Simulation summary

When a neutral missing Fe atom (site 1 of 2) in Fe6GaGe in P-6m2, no. 187 (24-site supercell) is calculated with DFT (PBEsol), the mean outward shift of the defect site's first shell of neighbours is -0.025 Å and the largest shift of a host atom is 0.049 Å.
We ran DFT (PBEsol) on the CoAg (11-20) surface in P3m1, no. 156 (4.0 Å thick layer) and found that its surface energy is 1.62 J/m2.